Simulation summary

In2Sc3P3N2 (C2/m) / PBEsol / density of states within about 0.4 eV of the Fermi level: 0.163 states/eV per atom
YRh₂Ga₂C (yttrium rhodium gallium carbide) (Fmmm) / PBEsol / density of states within about 0.4 eV of the Fermi level: 0.617 states/eV per atom / highest zone-centre vibration of the computed cell: 839.4 cm⁻¹